Simulation summary

formula & system & method & remark & ΔH(298 K) relative to separated reactants [kJ/mol] \\
\hline
reactant complex of the gas-phase ligand exchange Rh(EtCp)(chd) + AlH3 → RhH(chd) + AlH2(EtCp) & singlet; chd: 1,3-cyclohexadiene & ωB97M-V//ωB97X-D3(BJ) & not checked against measurements & -51.4 \\
the product complex of the gas-phase abstraction Ru(CH3)Cp(CO)2 + O → Ru(CH2)Cp(CO)2 + OH & triplet & r2SCAN-D4//ωB97X-D3(BJ) & not checked against measurements & -71.6 \\
association complex formed by WBr5 and TiCl4 in the gas phase before they exchange ligands to yield WBr4Cl and TiBrCl3 & multiplicity: doublet & PBE0-D3(BJ)//ωB97X-D3(BJ) & not checked against measurements; strong spin-orbit coupling is left out & -18.3 \\
an intermediate of the gas-phase ligand exchange BBr3 + AlI3 → BBr2I + AlBrI2 & singlet, with both the old and the new bonds & PBE0-D3(BJ)//ωB97X-D3(BJ) & not checked against measurements & -32.6 \\